First-principles data

rhombohedral MgTi3N (space group R-3m), Hf on the Ti site (Hf(Ti)), site fraction 1/21; r2SCAN+SOC; density of states within about 0.4 eV of the Fermi level: 0.704 states/eV per atom
tetragonal CaCo2Si2N (100) surface (space group I4/mmm), 5.5 Å thick film; PET-OMat-S (machine-learned potential); surface energy: 1.82 J/m²
Cs2AlH4F (space group P4/mmm); DFT (PBEsol); shear modulus (Hill average): 14.68 GPa; Young's modulus (Hill average): 35.97 GPa; elastic constant C11: 41.26 GPa; elastic constant C12: 0.75 GPa; elastic constant C13: 14.01 GPa; elastic constant C33: 70.32 GPa
tetragonal WGe2 (space group I4/mmm), Zr on the W site (Zr(W)), site fraction 1/9; r2SCAN+rVV10; density of states within about 0.4 eV of the Fermi level: 0.263 states/eV per atom